First-principles data

Within GGA-PBE, the neutral point defect $\mathrm{Va_{Ge}}$ (site 3 of 3) in ordered Ge$_{0.3}$Si$_{0.7}$ (space group P1, No. 1) (30-atom cell) is found to have an average outward breathing displacement of the defect's nearest neighbours of -0.351 angstrom and a largest displacement magnitude among host-lattice atoms of 0.520 angstrom.
The neutral point defect $\mathrm{S_{Pt}}$ in HfPtS$_2$Se$_2$ (space group Pm, No. 6) (24-atom cell) was studied in r2SCAN+D3(BJ), where its average outward breathing displacement of the defect's nearest neighbours equals 0.041 angstrom and its largest displacement magnitude among host-lattice atoms equals 0.295 angstrom.
Within r²SCAN, a neutral Cu-on-Se antisite in LaCuOSe (space group P4/nmm) (32-atom cell) is found to have an average outward breathing displacement of the defect's nearest neighbours of -0.107 angstrom and a largest displacement magnitude among host-lattice atoms of 0.114 angstrom.
Within r²SCAN, the neutral point defect $\mathrm{Hf_{Zr}}$ in HfZrN (space group Pmn2$_1$, No. 31) (24-atom cell) is found to have an average outward breathing displacement of the defect's nearest neighbours of -0.026 angstrom and a largest displacement magnitude among host-lattice atoms of 0.027 angstrom.
The neutral point defect $\mathrm{Ge_{Si}}$ in ZrSnGeSi$_3$N$_8$ (space group R3m, No. 160) (28-atom cell) was studied in r²SCAN, where its average outward breathing displacement of the defect's nearest neighbours equals 0.064 angstrom and its largest displacement magnitude among host-lattice atoms equals 0.077 angstrom.
The neutral point defect $\mathrm{Ga_{Al}}$ (site 1 of 2) in GaAl$_2$N$_3$ (space group P3m1, No. 156) (24-atom cell) was studied in GGA-PBEsol, where its average outward breathing displacement of the defect's nearest neighbours equals 0.044 angstrom and its largest displacement magnitude among host-lattice atoms equals 0.047 angstrom.
The neutral point defect $\mathrm{Va_{P}}$ (next to 1 Ga and 3 In) in ordered In$_{0.75}$Ga$_{0.25}$P (space group Amm2, No. 38) (32-atom cell) was studied in r²SCAN, where its average outward breathing displacement of the defect's nearest neighbours equals -0.140 angstrom and its largest displacement magnitude among host-lattice atoms equals 0.717 angstrom.
The neutral point defect $\mathrm{Va_{Al}}$ (site 3 of 3) in ordered Ga$_{0.5}$Al$_{1.5}$O$_3$ (space group R3, No. 146) (40-atom cell) was studied in DFT-LDA, where its average outward breathing displacement of the defect's nearest neighbours equals 0.159 angstrom and its largest displacement magnitude among host-lattice atoms equals 0.288 angstrom.
Within GGA-PBEsol, the neutral point defect $\mathrm{Va_{Cu}}$ in delafossite CuScO$_2$ (space group R-3m, No. 166) (28-atom cell) is found to have an average outward breathing displacement of the defect's nearest neighbours of 0.029 angstrom and a largest displacement magnitude among host-lattice atoms of 0.154 angstrom.
Within PBE+D3(BJ), a neutral Ti-on-Hf antisite in HfTiS2Se2 (space group P2/m) (24-atom cell) is found to have an average outward breathing displacement of the defect's nearest neighbours of -0.082 angstrom and a largest displacement magnitude among host-lattice atoms of 0.086 angstrom.
Within GGA-PBE, the neutral point defect $\mathrm{Va_{N}}$ (site 2 of 2) in beta-Si$_3$N$_4$ (28-atom cell) is found to have an average outward breathing displacement of the defect's nearest neighbours of -0.095 angstrom and a largest displacement magnitude among host-lattice atoms of 0.187 angstrom.
Within r²SCAN, the neutral point defect $\mathrm{Va_{N}}$ in Zr$_2$CN (space group P4/mmm, No. 123) (32-atom cell) is found to have an average outward breathing displacement of the defect's nearest neighbours of 0.091 angstrom and a largest displacement magnitude among host-lattice atoms of 0.097 angstrom.
Within rev-vdW-DF2, the neutral point defect $\mathrm{Va_{Ge}}$ in GeSb$_2$Se$_4$ (space group R3m, No. 160) (28-atom cell) is found to have an average outward breathing displacement of the defect's nearest neighbours of -0.005 angstrom and a largest displacement magnitude among host-lattice atoms of 0.210 angstrom.
Within GGA-PBEsol, the neutral point defect $\mathrm{Va_{O}}$ (site 6 of 6) in Zn$_3$InAlO$_6$ (space group R3m, No. 160) (33-atom cell) is found to have an average outward breathing displacement of the defect's nearest neighbours of -0.115 angstrom and a largest displacement magnitude among host-lattice atoms of 0.253 angstrom.
The neutral point defect $\mathrm{Va_{Nb}}$ (next to 1 C and 3 O) in Nb$_2$CO$_2$Se (space group P2$_1$, No. 4) (24-atom cell) was studied in GGA-PBEsol, where its average outward breathing displacement of the defect's nearest neighbours equals 0.104 angstrom and its largest displacement magnitude among host-lattice atoms equals 0.812 angstrom.
Within r²SCAN, the neutral point defect $\mathrm{Va_{Mo}}$ in cubic BaMoO$_3$ (40-atom cell) (remark: doubtful: the cell's symmetry or starting geometry may have kept it from a lower structure) is found to have an average outward breathing displacement of the defect's nearest neighbours of 0.166 angstrom and a largest displacement magnitude among host-lattice atoms of 0.166 angstrom.
A neutral Hg vacancy in CdHgZn2S4 (space group P3m1) (32-atom cell) was studied in GGA-PBEsol, where its average outward breathing displacement of the defect's nearest neighbours equals -0.218 angstrom and its largest displacement magnitude among host-lattice atoms equals 0.254 angstrom.
Within GGA-PBE, the neutral point defect $\mathrm{Va_{Zn}}$ in ordered Cd$_{0.25}$Mg$_{0.25}$Zn$_{0.5}$Se$_{0.5}$Te$_{0.5}$ (space group Cmm2, No. 35) (32-atom cell) is found to have an average outward breathing displacement of the defect's nearest neighbours of -0.103 angstrom and a largest displacement magnitude among host-lattice atoms of 0.250 angstrom.
Within GGA-PBEsol, a neutral O vacancy (next to 1 Ag and 3 Fe) in AgInFe4O8 (space group I-4m2) (28-atom cell) is found to have an average outward breathing displacement of the defect's nearest neighbours of -0.212 angstrom and a largest displacement magnitude among host-lattice atoms of 0.680 angstrom.
Within GGA-PBEsol, the neutral point defect $\mathrm{Al_{V}}$ in Al$_3$V$_3$N$_8$ (space group P-6, No. 174) (28-atom cell) (remark: doubtful: a reported test of magnetic order or of stability may not show what is said of it) is found to have an average outward breathing displacement of the defect's nearest neighbours of 0.089 angstrom and a largest displacement magnitude among host-lattice atoms of 0.763 angstrom.
Within GGA-PBEsol, the neutral point defect $\mathrm{Sb_{In}}$ (site 6 of 6) in In$_6$As$_5$Sb (space group P3m1, No. 156) (36-atom cell) is found to have an average outward breathing displacement of the defect's nearest neighbours of 0.119 angstrom and a largest displacement magnitude among host-lattice atoms of 0.127 angstrom.
A neutral N vacancy (site 3 of 3) in B5N3As2 (space group R3m) (40-atom cell) was studied in GGA-PBEsol, where its average outward breathing displacement of the defect's nearest neighbours equals -1.550 angstrom and its largest displacement magnitude among host-lattice atoms equals 1.550 angstrom.
The neutral point defect $\mathrm{Te_{Pb}}$ (next to 2 S and 4 Te) in ordered PbTe$_{0.5}$S$_{0.5}$ (space group P4/mmm, No. 123) (32-atom cell) was studied in GGA-PBEsol, where its average outward breathing displacement of the defect's nearest neighbours equals 0.020 angstrom and its largest displacement magnitude among host-lattice atoms equals 0.205 angstrom.
The neutral point defect $\mathrm{Va_{Mo}}$ in ordered W$_{0.5}$Mo$_{0.5}$N (space group P3m1, No. 156) (36-atom cell) was studied in GGA-PBEsol, where its average outward breathing displacement of the defect's nearest neighbours equals 0.046 angstrom and its largest displacement magnitude among host-lattice atoms equals 0.249 angstrom.